* Sc2CuAg3Al6 in P-6m2: r2SCAN calculated density 5.115 g/cm3, nearest-neighbor distance averaged over all atoms 2.663 Å, unit-cell edge length a 5.316 Å, cell length c 8.476 Å, mean separation ⟨d⟩ between copper and its 6 closest neighbors 2.558 Å, mean separation ⟨d⟩ between silver and its 6 closest neighbors 2.636 Å
* Hg2Cd6PS7 in Cmm2, No. 35, middle pair: LC-ωPBE (remark: doubtful) total spin magnetic moment of the cell 2 μ_B
* Mo3Ta in Fm-3m, No. 225, (110) surface plane, 8.9 Å slab: r2SCAN (remark: doubtful) density of states within about 0.2 eV of the Fermi energy 0.696 states/eV per atom
* CaPtPdIn in F-43m, (110) surface, 7.1 Å film: r2SCAN nearest-neighbor distance averaged over all atoms 2.789 Å, film thickness t from the outermost nuclear positions 5.289 Å, closest atom–atom distance 2.665 Å
* AlB2P2As in I-4m2, No. 119, (100) surface plane, 3.4 Å slab: PBEsol+D3(BJ) electron affinity (EA) 3.90 eV
* GaAgCs2Cl6 in Fm-3m, No. 225: r2SCAN calculated energy band gap 1.52 eV
* In3P2As in Pm, No. 6: PBEsol arithmetic mean of the Voigt and Reuss shear moduli 30.32 GPa, modulus of elasticity (Hill average) 78.41 GPa, νH 0.293, Vickers hardness (empirical model) 4.578 GPa
* WMoIrAg, (001) film, about 10 Å thick (on the ordered crystal's own axes), with Nb for the outermost Mo: TM density of states within about 0.2 eV of the Fermi energy 0.725 states/eV per atom
* CuAu2Ti in P4/mmm, No. 123: LDA+SOC magnetic moment per atom 0.03 Bohr magnetons per atom
* Zn2CdO3 in I-4m2, No. 119, (100) surface plane, 8.3 Å slab: HISS electron affinity (EA) 4.11 eV
* RuCu3Ag4Co4 in Cm, No. 8: MACE-MPA-0 (machine-learned potential) frequency of the highest optical mode at Γ in the computed cell 234.8 1/cm
* Cd6K3Rb3AsP5 in P31m, No. 157: r2SCAN cell volume per atom 29.2 Å³/atom
* CoHoGe2 in Cmcm, No. 63: N12 magnetic moment per atom 0.88 Bohr magnetons per atom
* Pt2YBaP2 in P-3m1, No. 164, neutral Y vacancy defect (v_Y), 24-atom supercell, referenced to the pure elements: r2SCAN formation enthalpy 5.43 eV
* ordered PbSe0.6Te0.4 in Immm, No. 71, (010) surface plane, 9.4 Å slab: HSE06 calculated energy band gap 1.06 eV
* Rh3Sc2Y in P4/mmm, No. 123, neutral Rh vacancy defect (v_Rh) (13-fold site), 24-atom supercell, referenced to the pure elements: r2SCAN formation enthalpy 2.18 eV